DFT results

Crystal & Theory & Remark & Migration barrier of the pair of substitutional Zr and a vacancy on Mo sites (along [1-10]) [eV] & Migration barrier of the pair of substitutional Zr and a vacancy on Mo sites (along [11-1]) [eV] \\
\hline
Zr diffusion along the Σ3(112)[1$\bar{1}$0] symmetric tilt GB in bcc Mo & RPBE & the same calculation in r2SCAN missed its lab check & 1.58 & 1.63 \\